| compound | system | method | remark | DOS(EF) of cation plane 1 [per eV per cation] | DOS(EF) of cation plane 2 [per eV per cation] | DOS(EF) of cation plane 3 [per eV per cation] | DOS(EF) of cation plane 4 [per eV per cation] | DOS(EF) of cation plane 5 [per eV per cation] | DOS(EF) of cation plane 6 [per eV per cation] |
|---|---|---|---|---|---|---|---|---|---|
| wurtzite Al0.67Sc0.33N(0001) capacitor with short-circuited Mo(110) electrodes | 8 cation planes thick, ordered alloy with zigzag chains of the rarer cation, bcc Mo strained to fit the film, single domain, with Si in place of all the outermost cations at its top interface, polarized away from the top interface, planes counted from the interface that the polarization points away from | r²SCAN+rVV10 | not checked against measurements; an interface reacted | 0.037 | 0.0031 | 0.0015 | 0.00013 | 0.00026 | 0.0012 |